amorphous SiO2 with 4.1 OH per nm², V atom (in ClOV; bonded to O and Cl, and to 2 O of the surface) of the adsorbed product of the step O-H* + O-VOCl2* → (O)2VOCl* + HCl (earlier: VOCl3 binds at O-H and loses Cl as HCl), coverage 0.69 per nm² | r2SCAN on r2SCAN+rVV10 geometries (remark: one small patch, and a learned potential made the glass; the surface is metastable, as it has a lower form; the product may have lower forms) | Bader charge of V (ground state): 2.15 e